With r²SCAN+rVV10 with HSE06 band edges, we obtain for a hexagonal Ti5Si3(0001) contact on hexagonal LiO(10-10) (remark: this method failed a lab check: a barrier's change between two metals on one substrate) an n-type Schottky barrier of 1.33 eV and a p-type Schottky barrier of 3.03 eV.
Calculations on a cubic BaMoO3(110) contact on cubic BAs(110) with r²SCAN+rVV10 with HSE06 band edges (remark: this method failed a lab check: a barrier's change between two metals on one substrate) yield an n-type Schottky barrier of 1.45 eV and a p-type Schottky barrier of 0.305 eV.
With r²SCAN with HSE06 band edges, we obtain for Al on InGaAs2(110) (remark: this method failed a lab check: a barrier's change between two contacts on one III–V crystal; this method failed a lab check: a barrier's change between two nitrides or other such compounds on Si or Ge) an n-type Schottky barrier of -0.0904 eV and a p-type Schottky barrier of 0.609 eV.
With r²SCAN+rVV10 with HSE06 band edges, we obtain for a hexagonal NdGa2(10-11) contact on half-Heusler NbFeSb(110) (remark: this method failed a lab check: a barrier's change between two metals on one substrate; 4f levels left out) an n-type Schottky barrier of 0.704 eV and a p-type Schottky barrier of 0.552 eV.
Calculations on a body-centered tetragonal In(110) contact on orthorhombic PbBr2(100) with r²SCAN+rVV10 with HSE06 band edges (remark: this method failed a lab check: a barrier's change between two metals on one substrate) yield an n-type Schottky barrier of 0.763 eV and a p-type Schottky barrier of 2.75 eV.
With r²SCAN+rVV10 with HSE06 band edges, we obtain for a hexagonal V2AlC(0001) contact on rock-salt MgO(100), coincidence cell 2 (remark: this method failed a lab check: a barrier's change between two metals on one substrate) an n-type Schottky barrier of 2.44 eV and a p-type Schottky barrier of 4.25 eV.
With r²SCAN+rVV10 with HSE06 band edges, we obtain for a rock-salt NdSb(100) contact on trirutile MgTa2O6(100) (remark: this method failed a lab check: a barrier's change between two metals on one substrate; 4f levels left out) an n-type Schottky barrier of 0.404 eV and a p-type Schottky barrier of 4.04 eV.
Calculations on a hexagonal Ta2GaC(0001) contact on rhombohedral ZnSnF6(01-12) with r²SCAN+rVV10 with HSE06 band edges (remark: this method failed a lab check: a barrier's change between two metals on one substrate) yield an n-type Schottky barrier of 0.0667 eV and a p-type Schottky barrier of 6.26 eV.